r²SCAN run on tetragonal intermetallic V4CrMn5 (P4/mmm, tetragonal) (remark: may be wrong, to judge by measurements) finished: Curie temperature = 2860 K, mean field temperature = 3770 K, Curie Weiss temperature = -6360 K, magnon bandwidth = 902 meV, spin wave stiffness = 15100 meV Å², exchange stiffness = 69 pJ/m
r²SCAN run on hexagonal intermetallic Zr5Ga3 (P6_3/mcm, hexagonal) finished: Curie temperature = 50 K, mean field temperature = 123 K, Curie Weiss temperature = 123 K
r²SCAN run on Y12Ni6Sn (Im-3) finished: Curie temperature = 8.9 K, mean field temperature = 12 K, Curie Weiss temperature = 12 K, magnon bandwidth = 31 meV
r²SCAN run on hexagonal intermetallic Sc5MgSn3 (P6_3/mcm, hexagonal) finished: Curie temperature = 329 K, spin wave stiffness = 529 meV Å², exchange stiffness = 2.9 pJ/m
r²SCAN run on cubic intermetallic NbNi4Pd (F-43m, cubic) finished: Curie temperature = 59 K
r²SCAN run on monoclinic BaSc(AsO4)2 (C2/m, monoclinic) finished: Curie temperature = 91 K, spin wave stiffness = 356 meV Å², exchange stiffness = 0.76 pJ/m
r²SCAN run on Y8Sn5Bi (I-4) finished: Curie temperature = 30 K, mean field temperature = 33 K, Curie Weiss temperature = 32 K, magnon bandwidth = 196 meV
r²SCAN run on tetragonal intermetallic ScZrFe2 (P4/mmm, tetragonal) finished: Curie temperature = 761 K, mean field temperature = 1230 K, Curie Weiss temperature = 1230 K, magnon bandwidth = 904 meV, spin wave stiffness = 1010 meV Å², exchange stiffness = 16 pJ/m
r²SCAN run on tetragonal intermetallic V5MnRu2 (I4/mmm, tetragonal) finished: Curie temperature = 551 K
r²SCAN run on Y6MgPd2 (Immm) finished: Curie temperature = 3.4 K, mean field temperature = 4.2 K, Curie Weiss temperature = 4.1 K, magnon bandwidth = 41 meV
r²SCAN run on tetragonal intermetallic HfTi3Fe2 (P4/mmm, tetragonal) finished: Curie temperature = 646 K, mean field temperature = 820 K, Curie Weiss temperature = 820 K, magnon bandwidth = 478 meV
r²SCAN run on A-site-ordered perovskite YCu3Mn4O12 (Im-3) finished: Curie temperature = 307 K, mean field temperature = 349 K, Curie Weiss temperature = 349 K, magnon bandwidth = 90 meV, spin wave stiffness = 334 meV Å², exchange stiffness = 7.0 pJ/m [observed: Curie temperature 400 K]
r²SCAN run on orthorhombic La5Si2Bi2 (Cmce, orthorhombic) finished: Curie temperature = 142 K, mean field temperature = 233 K, Curie Weiss temperature = 233 K, magnon bandwidth = 101 meV, spin wave stiffness = 194 meV Å², exchange stiffness = 0.63 pJ/m
r²SCAN run on hexagonal intermetallic Sc2IrAl3 (P6_3/mmc, hexagonal) finished: Curie temperature = 26 K, mean field temperature = 36 K, Curie Weiss temperature = 36 K
r²SCAN run on orthorhombic intermetallic VNiRuPt (Pmmm, orthorhombic) finished: Curie temperature = 579 K, mean field temperature = 648 K, Curie Weiss temperature = 648 K, magnon bandwidth = 524 meV, spin wave stiffness = 3430 meV Å², exchange stiffness = 17 pJ/m
r²SCAN run on perovskite-type YRh3B (Pm-3m, cubic) finished: Curie temperature = 95 K, spin wave stiffness = 324 meV Å², exchange stiffness = 1.0 pJ/m